When La(111) on B-ended ZrB2(0001) (aluminium diboride structure) is calculated with r2SCAN+rVV10, the work of separation is 4.75 J/m², the work of adhesion (at most twice the metal's surface energy) is 1.70 J/m², the contact angle is 0 degrees and the spacing is 2.02 Å.
When the YNiBi(110)/LiZnP(110) interface is calculated with r2SCAN+rVV10, the work of separation is 1.09 J/m², the shortest distance across is 2.30 Å and the interface dipole is 0.06 eV.
We ran r2SCAN+rVV10 on the TiW(100) [bcc (100)]/Pb(100) interface and found that its work of separation is 2.36 J/m², its shortest distance across is 2.87 Å and its contact potential is 0.06 eV.
We ran r2SCAN+rVV10 with HSE06 band edges on the CdSnAs₂(110)/InGaAs₂(100) [zincblende (110)] interface (remark: not checked against measurements) and found that its valence offset (film less substrate) is 0.00 eV and its conduction offset (film less substrate) is -0.37 eV.
When P63/mmc MnTe(11-20) on P-4m2 HgCdTe2(100) [zincblende (110)] is calculated with r2SCAN+rVV10, the work of separation is 0.26 J/m², the shortest distance across is 2.90 Å and the interface dipole is 0.27 eV.
When the VIr₃(110)/GdScO₃(100) interface is calculated with r2SCAN+rVV10 (remark: this method failed a lab check: work of separation), the work of separation is 2.59 J/m².
When the Er₃Si₅/Si(100) interface, with Al segregation is calculated with r²SCAN, the interface energy is 0.88 J/m².
When CdSe/InAs on InAs(110) is calculated with HSE06 + spin-orbit coupling (remark: this method failed a lab check: barrier for electrons), the electron barrier from the first layer into the second is -0.281 eV.
When the Rh(110)/NaInS₂(10-14) interface is calculated with r2SCAN+rVV10 (remark: this method failed a lab check: work of separation), the work of separation is 2.18 J/m².
When the TiPdGe/GaN(000-1) interface is calculated with r2SCAN with HSE06 band edges (remark: this method failed its lab check), the electron barrier is 1.39 eV and the hole barrier is 1.76 eV.
We ran r²SCAN on the Hf₀.₈Y₀.₂O₁.₃₈N₀.₃₅/GaN interface (remark: a learned potential made the glass) and found that its insulator density is 8.505 g/cm³ and its insulator's optical permittivity is 4.667.
When the MnO₂(100)/Mg₃Sb₂(10-11) interface is calculated with r2SCAN+rVV10, the work of separation is 1.90 J/m², the shortest distance across is 1.88 Å and the interface dipole is 3.48 eV.
We ran r2SCAN+rVV10 on Pt(001) on TaN(10−10) (tungsten carbide structure) (remark: this method failed its lab check) and found that its work of separation is 2.66 J/m², its work of adhesion (at most twice the metal's surface energy) is 2.66 J/m² and its contact angle is 86 degrees.
When the Mo₃Te₄(01-12)/NiAl(110) interface is calculated with r2SCAN+rVV10, the work of separation is 0.96 J/m², the shortest distance across is 2.49 Å and the contact potential is 0.31 eV.
When the WGe₂/4H-SiC(0001) interface is calculated with r2SCAN with HSE06 band edges (remark: this method failed its lab check), the electron barrier is 1.56 eV and the hole barrier is 1.58 eV.
When ML α-In₂Se₃ (tetrahedral In down) in contact with Td-WTe₂ is calculated with r2SCAN+rVV10, the unrelaxed work of separation is 0.228 J/m², the spacing is 3.479 Å, the work function of the contact is 4.732 eV and the change of vacuum level on adding the sheet is 1.395 eV.